According to DD-PBE0, an O vacancy holding one H in amorphous In-Ta oxide (In:Ta = 5:1) (EF = EC, 6 sampled sites capable of trapping electrons) (remark: a learned potential made the glass; not checked against measurements; single trapped electrons weren't searched, and may be lower in hybrids) has a fraction of sites with stable charge state +1 of 100 %.